Simulation summary

Within r²SCAN, an O atom (bonded to 1 In and 2 Ga; 3.18 Å from the defect) at an O vacancy (charge +2; the missing O was bonded to 1 In, 1 Ga and 2 Zn; nearest metals Ga at 2.2 Å, In at 2.4 Å, Zn at 2.7 Å, Zn at 2.9 Å and Ga at 3.3 Å) in a-InGaZnO4 obtained at a quenching rate of 270 K ps⁻¹ (remark: not checked against measurements; a learned potential made the glass; without the cell's charged background, about 0.2 eV higher per unit of positive charge; with the core hole its sign may differ) is found to have an initial-state O 1s core-level shift (CLS) from the mean O binding energy in the defect-free film of 0.36 eV and an initial-state ΔBE(O 1s) vs. the same atom without the defect of 0.36 eV.